DFT results

Formula	System	Functional	Remark	Dissociation energy D_0 [eV]
the gas-phase dissociation CoCp(chd)⁻ → Co(chd) + Cp⁻	chd: 1,3-cyclohexadiene	ωB97M-V//ωB97X-D3(BJ)	not checked against measurements; the double hybrid and the other functionals disagree; spin-contaminated; a ground state's spin is unsure	2.52
gas-phase dissociation ReO2(NMe2)⁺ → ReO2 + NMe2⁺ (rearranged)	-	ωB97M-V//ωB97X-D3(BJ)	not checked against measurements	1.74
gas-phase dissociation Ti(vinyl)(NMe2)3⁺ (rearranged) → Ti(NMe2)3⁺ + C2H3	-	ωB97M-V//ωB97X-D3(BJ)	not checked against measurements	1.77
gas-phase dissociation Co(NH2)(cod)⁻ → Co(cod)⁻ + NH2	cod: 1,5-cyclooctadiene	ωB97M-V//ωB97X-D3(BJ)	not checked against measurements; spin-contaminated; a ground state's spin is unsure	3.74